Formula	Symmetry	Theory	Energy separation ΔE to the next valence band [eV]
Ag3Rb2FrP2	R-3m, #166	r2SCAN+rVV10	0.00
MoIn2Ra3O9	P-3m1, #164	DFT-r2SCAN	0.00
lanarkite-type Pb2O5Se	-	DFT-r2SCAN	0.07
C18H16O3	P-1	r2SCAN+rVV10	0.00
Sr2GaSbTe5	Cmc21	r2SCAN+rVV10	0.44
K8As2Se	Immm, #71	r2SCAN+rVV10	0.00
AuAgP3	C2/m, #12	DFT-r2SCAN	0.66
La2OSeCl2	Pmc2_1, #26	DFT-r2SCAN	0.63